Simulation summary

Formula	Symmetry	System	Method	Remark	Result
Pd<sub>6</sub>PTe<sub>2</sub>	I4mm, no. 107	-	HSE12	-	volume 18 Å³/atom
Ag<sub>4</sub>Ge<sub>2</sub>S<sub>4</sub>TeSe	Cm, no. 8	-1% equibiaxial strain in (001)	AM05	-	hole mass (harmonic mean over directions) 0.770 m_e
Ti<sub>3</sub>NbC<sub>3</sub>	Cmcm, no. 63	-	HISS	-	volume 11 Å³/atom
Cd<sub>4</sub>Pd<sub>2</sub>GaAl	P-6m2, no. 187	+1.2% equibiaxial strain in (0001)	DFT-PBEsol	-	volume 18 Å³/atom
Fe<sub>3</sub>PtSb<sub>12</sub>	R-3, no. 148	-	DFT-PBE	-	lattice constant a 13.07 Å; lattice constant c 7.994 Å
ScAl<sub>3</sub>S<sub>4</sub>F<sub>4</sub>	P3m1, no. 156	-	r2SCAN+D3(BJ)	doubtful	hole mass (harmonic mean over directions) 2.913 m_e
NbV<sub>4</sub>Au<sub>5</sub>	P4/mmm, no. 123	-	BEEF-vdW	-	density of states within about 0.2 eV of the Fermi level 1.275 states/eV per atom
C<sub>7</sub>H<sub>4</sub>Cl<sub>2</sub>O	P2<sub>1</sub>, no. 4	+1.5% equibiaxial strain in (001)	r2SCAN+D3(BJ)	-	energy relative to the unstrained cell 0.269 meV/atom; mean in-plane stress, positive in tension 0.250 GPa